Computed values

Formula	System	Functional	Remark	ΔS_rxn at 298 K and 1 bar [J/(mol K)]	Change in zero-point energy on reaction [kJ/mol]
abstraction reaction AlH(CH3)2 + CH3 → Al(CH3)2 + CH4 in the gas phase	-	ωB97X-D3(BJ)	-	-15.3	20.7
abstraction reaction MoCl4 + CH3 → MoCl3 + CH3Cl in the gas phase	-	ωB97X-D3(BJ)	-	11.6	17.9
the gas-phase oxygen transfer Rh(acac) + N2O → RhO(acac) + N2	acac: acetylacetonate	ωB97X-D3(BJ)	a ground state's spin is unsure	-1.4	-6.2
gas-phase proton-transfer reaction Ni(CH2CHCH2)2 + CH3OH → Ni(CH2CHCH2)(CH3O) + CH3CHCH2	-	ωB97X-D3(BJ)	-	40.5	-2.0
gas-phase abstraction Ir(acac)(cod) + H → Ir(CH3C(O)CHC(CH2)O)(cod) + H2	acac: acetylacetonate, cod: 1,5-cyclooctadiene	ωB97X-D3(BJ)	-	18.2	-8.5
Ti(CH3)Cl3 + Si2H6 → Ti(SiH3)(CH3)Cl2 + SiH3Cl (silylation, gas phase)	-	ωB97X-D3(BJ)	-	23.8	-2.2
gas-phase silylation Pt(MeCp)(CH3)3 + SiH2Cl2 → Pt(SiHCl2)(MeCp)(CH3)2 + CH4	-	ωB97X-D3(BJ)	-	-43.3	3.5
gas-phase reaction Ru(EtCp)2 + Si(OH)(NH2)3 → Ru(OSi(NH2)3)(EtCp) + EtCpH	second reactant: a molecular model of a silanol on nitride; surface modeled: silicon nitride; EtCpH: 1-ethylcyclopentadiene	ωB97X-D3(BJ)	the new group bends back onto the metal, which a surface may not allow	16.2	-1.7
protonolysis reaction RhCl(CO)2 + (CH3)2NNH2 → Rh(CH3N(CH3)NH)(CO)2 + HCl in the gas phase	-	ωB97X-D3(BJ)	-	-42.7	-10.0
the gas-phase oxidative addition Ir(Me-amd)(CO)2 + SiH4 → IrH(Me-amd)(SiH3)(CO)2	Me-amd: N,N'-dimethylacetamidinate	ωB97X-D3(BJ)	-	-147.9	8.2
gas-phase reaction MoO2Br2 + SiCl(OSiH3)3 → MoO(OSi(OSiH3)3)Br2Cl	second reactant: a molecular model of a chloride; surface modeled: silica	ωB97X-D3(BJ)	the new group bends back onto the metal, which a surface may not allow	-224.6	7.0
gas-phase reaction HfI4 + Si(NH2)(OSiH3)3 → Hf(NHSi(OSiH3)3)I3 + HI	second reactant: a molecular model of an amino group on oxide; surface modeled: silicon oxynitride	ωB97X-D3(BJ)	the pair has a much lower bound form, so the molecule may stay on the site instead; the new group bends back onto the metal, which a surface may not allow	-55.4	-11.1